DFT results

| Formula | Case | Functional | Remark | Energy measured from the phase-separated perovskites 0.25 SrTiO3 + 0.75 BaTiO3 [meV per formula unit] |
|---|---|---|---|---|
| perovskite (SrTiO3)_8 containing 6 substitutional Ba at Sr positions | one quasi-random realization, no residual stress | HSE06 on r2SCAN+rVV10 geometries | not checked against measurements | 16.1 |